First-principles data

When BiRbO3 (Pm-3m) (compare: structure) is calculated with RPBE against the same structure relaxed again, the E − E_ref (RPBE, ref: lower-energy structure in the trial report) is 163 meV atom⁻¹.